formula	symmetry	theory	remark	result
Hg4CdTe5	P3m1	r²SCAN+rVV10	-	density 7.42 g/cm³; energy above competing phases 8 meV/atom; cohesive energy 1.91 eV/atom; states at Fermi level 0.00 per eV per atom
Nd15Bi2O64As15	#1	r²SCAN	4f moments left out	net moment 0.00 μB/atom
AgNaKSbS4(301) surface	#82	r²SCAN+rVV10	-	surface energy 0.40 J/m2
La3As2S	#71	r²SCAN	-	shear modulus 44 GPa; Young's modulus 111 GPa